Calculated properties

Task: estimate the r2SCAN+rVV10 result for C<sub>10</sub>H<sub>10</sub>Cl<sub>2</sub>HgN<sub>6</sub>O<sub>2</sub> (P-1, No. 2).
Answer: unsigned quadrupole coupling constant (QCC) of Cl 21.5 MHz and highest Cl NQR frequency 11.9 MHz

Q: What does r2SCAN+U give for BiCu6O8 (Fm-3m)?
A: The unsigned quadrupole coupling constant (QCC) of O is 2.87 MHz and the highest O NQR frequency is 0.846 MHz.

Task: estimate the r²SCAN result for B<sub>2</sub>Eu<sub>2</sub>GeO<sub>8</sub> (Pbcn, No. 60).
Answer: unsigned quadrupole coupling constant (QCC) of B 0.513 MHz and highest B NQR frequency 0.263 MHz

Task: estimate the r²SCAN result for AlCuSTe (I2<sub>1</sub>2<sub>1</sub>2<sub>1</sub>, No. 24).
Answer: unsigned quadrupole coupling constant (QCC) of Al 0.947 MHz, highest Al NQR frequency 0.264 MHz, tellurium electric field gradient (V<sub>zz</sub>) 18.9 ×10²¹ V/m², asymmetry parameter of the electric field gradient at Te 0.72, sulfur electric field gradient (V<sub>zz</sub>) -5.98 ×10²¹ V/m² and asymmetry parameter of the electric field gradient at S 0.41

Task: estimate the r²SCAN result for CdSiAsP (Cc).
Answer: unsigned quadrupole coupling constant (QCC) of As 102 MHz, highest As NQR frequency 55.8 MHz, phosphorus electric field gradient (V<sub>zz</sub>) -4.96 ×10²¹ V/m² and asymmetry parameter of the electric field gradient at P 0.89

Q: What does r²SCAN give for AuBiPd<sub>2</sub> (P4/mmm, No. 123)?
A: The unsigned quadrupole coupling constant (QCC) of Bi is 91.0 MHz and the highest Bi NQR frequency is 15.2 MHz.

Task: estimate the r2SCAN+rVV10 result for Ba2Sr2BiSbO (I4mm).
Answer: unsigned quadrupole coupling constant (QCC) of Bi 6.89 MHz, highest Bi NQR frequency 1.15 MHz, antimony electric field gradient (V<sub>zz</sub>) -0.61 ×10²¹ V/m², asymmetry parameter of the electric field gradient at Sb 0.00, unsigned quadrupole coupling constant (QCC) of Sb 7.97 MHz and highest Sb NQR frequency 2.39 MHz

Q: What does r²SCAN give for BiPd<sub>3</sub>Sn<sub>4</sub>Sr<sub>2</sub> (P-4m2, No. 115)?
A: The unsigned quadrupole coupling constant (QCC) of Bi is 338 MHz and the highest Bi NQR frequency is 56.3 MHz.